First-principles data

When gaseous Zr(MeCp)(OMe) (name: methoxo(methylcyclopentadienyl)zirconium) is calculated with ωB97M-V without VV10//ωB97X-D3(BJ), the dipole moment is 0.45 D.

When MoCl₄* + SiCl₃* -> MoCl₃* + SiCl₄* on Si-terminated tetragonal MoSi₂ (112) is calculated with rev-vdW-DF2 (remark: this method puts whole depositions too far uphill), the ΔrE for separately adsorbed species is -0.67 eV.

We ran HSE06 on r2SCAN geometries on an In atom (neighbours O at 2.04, 2.05, 2.07 and 2.14 Å; nearest metal In at 3.38 Å; 2.38 Å from the defect) at an O vacancy (charge +1; the missing O was bonded to 4 In; nearest metals In at 2.0 Å, In at 2.3 Å, In at 2.4 Å, In at 2.8 Å and In at 4.0 Å) in amorphous In2O3 (remark: a learned potential made the glass; it may ionize in a larger cell; this form is never the stable one in HSE06) and found that its Ns↑ − Ns↓ in the atom's PAW sphere is 0.004 electrons, its p-electron spin moment of the atom within its PAW sphere is 0.002 electrons and its d component of the site-projected spin magnetisation (PAW sphere) is 0.003 electrons.

When N_O-F complex near the a-Al₂O₃/a-InGaZnO₄ interface (2.5 Å into the amorphous InGaZnO4 from interface 1) is calculated with HSE06 hybrid DFT (remark: one site in one model; includes a wider rearrangement of the stack; an unsure charge correction; not checked against measurements), the energy released on binding a free F atom, with the defect in charge state -1 both before and after is 2.97 eV and the Eb(F) at EF = EC of a-InGaZnO₄ (vs. free F atom, Eb > 0 means bound) is 4.09 eV.

We ran ωB97X-D3(BJ) on gaseous CFClBr (name: bromochlorofluoromethyl radical) and found that its internuclear separation R(C–F) is 1.327 angstrom, its internuclear separation R(C–Cl) is 1.706 angstrom, its internuclear separation R(C–Br) is 1.874 angstrom, its θ(Br–C–Cl) is 118 deg, its θ(Br–C–F) is 114 deg and its θ(Cl–C–F) is 113 deg.

When the reaction MoO2Br2 → MoO2Br* + Br* on amorphous Al₂O₃ with 7.2 OH/nm² (1.11 nm² cell) is calculated with r2SCAN+rVV10 (remark: not checked against measurements; one patch of a glass that a learned potential made; other bonds change too; the slab has a lower form), the ΔE, separated reactants → adsorbed products, annealed surface is -1.58 eV.

We ran ωB97M-V/SMD//B3LYP-D4 on the first transition state in the aqueous oxidation of the Si-Si bond of Si(SiH3)(OH)2-SiH3 (a cluster model of silicon) by H2O2 with F⁻ (3 further explicit waters, etchant at 1 mol/L, its parts already together, multistep oxidation; at this point: Si-O forms and H transfer) and found that its Wiberg bond index of the Si–Si bond to the leaving group is 0.89, its intrinsic atomic orbital (IAO) charge on the Si center is 1.10 e, its IAO atomic charge on the departing Si atom is 0.28 e and its WBI of the forming Si–O bond is 0.31.

When the gas-phase dissociative ionization e⁻ + PH(NMe2) → PH + NMe2⁺ + 2 e⁻ is calculated with CCSD(T)//ωB97X-D3(BJ) (remark: not checked against measurements; a ground state's spin is unsure; the ion is taken intact, though it has a lower isomer), the thermodynamic energy threshold E_thr at 0 K is 11.84 eV.

We ran r2SCAN+rVV10 on the reaction O-H* + Mo(NMe2)4 → O-Mo(NMe2)3* + HNMe2 (Mo(NMe2)4 = tetrakis(dimethylamido)molybdenum) at a full inhibitor layer of (dimethylamino)trimethylsilane (bound by SiMe3(NMe2) + H* → SiC3H9* + C2H7N; 2.8 per nm²) on amorphous SiO₂ with 4.1 OH/nm² (1.45 nm² cell) (remark: not checked against measurements; from a constrained structure, not a true saddle; one patch of a glass that a learned potential made; the slab has a lower form) and found that its TS energy relative to separated reactants is 1.91 eV and its ETS − EIS, with the adsorbed state as initial state (IS) is 2.42 eV.

We ran HSE06 on r2SCAN+rVV10 geometries on lanthanum- and yttrium-doped Pca2_1 Hf₀.₅Zr₀.₅O₂ with the two dopants on 6.25% and 6.25% of the cation sites respectively and 3.12% of the O sites vacant for charge compensation (stress-free, one quasi-random Hf14Zr14La2Y2O62 cell, uniform polarization reversal with oxygen crossing the cation planes, through Pbcm) (remark: not checked against measurements) and found that its energy barrier for polarization reversal is 182.6 meV per formula unit.

We ran r2SCAN+rVV10//rev-vdW-DF2 on the surface reaction SiFI_ads → SiF_ads + I_ads on NiSi(111), Ni/Si termination (remark: the same calculation in rev-vdW-DF2 missed its lab check; the surface itself rearranges; an adsorbate has partly split; the saddle has no imaginary mode on a rigid slab; the saddle is mainly another motion than the bond's breaking) and found that its energy barrier for the surface reaction from the adsorbed initial state is 0.10 eV.

We ran r2SCAN meta-GGA on an O atom (bonded to 2 In, 1 Ga and 1 Zn; 2.65 Å from the defect) at interstitial H (charge +1; as a hydroxyl; nearest metals Ga at 2.4 Å, In at 2.6 Å, In at 2.8 Å, Zn at 2.9 Å and Ga at 3.1 Å) in amorphous InGaZnO₄ quenched at 270 K/ps (remark: such values missed their lab check; a learned potential made the glass) and found that its ¹⁷O quadrupolar coupling constant C_Q is 2.97 MHz and its EFG tensor asymmetry is 0.81.